Calculated properties

compound, symmetry, case, method, remark, result
orthorhombic CuSiO₃ (copper metasilicate), Pmma, "(001) biaxial strain, ε = +1%", rVV10, not the ground state, lowest optical phonon at the zone centre (negative if imaginary) 46.82 cm⁻¹
CuIn3P2Se2, P-4m2, -, DFT-r2SCAN, -, lowest optical phonon at the zone centre (negative if imaginary) 47.52 cm⁻¹
monoclinic Br₄ClGa₂I, Cm, -, HSE06+D3, -, lowest optical phonon at the zone centre (negative if imaginary) 59.01 cm⁻¹
tetragonal AlSnTi₆, P4/mmm, -, DFT-PBEsol, -, lowest optical phonon at the zone centre (negative if imaginary) 119.2 cm⁻¹
monoclinic Si₃Sn₂, C2/m, -, DFT-PBEsol, -, lowest optical phonon at the zone centre (negative if imaginary) 58.31 cm⁻¹; mean lattice thermal conductivity at 300 K 19.18 W/(m K); mean lattice thermal conductivity at 300 K with a single isotope of each element 20.23 W/(m K)
tetragonal HfN₂STi, I4mm, "(001) biaxial strain, ε = +1%", DFT-HSE06, -, lowest optical phonon at the zone centre (negative if imaginary) 64.38 cm⁻¹
tetragonal Be₂S₄SeZn₃, I-4m2, -, DFT-r2SCAN, -, lowest optical phonon at the zone centre (negative if imaginary) 73.98 cm⁻¹; mean electronic relative permittivity 5.371; long-wavelength refractive index (mean over directions) 2.318; birefringence (extraordinary less ordinary index) 0.017
orthorhombic Cu₂V, Cmcm, -, MACE-MPA-0 (machine-learned potential), -, lowest optical phonon at the zone centre (negative if imaginary) 115.0 cm⁻¹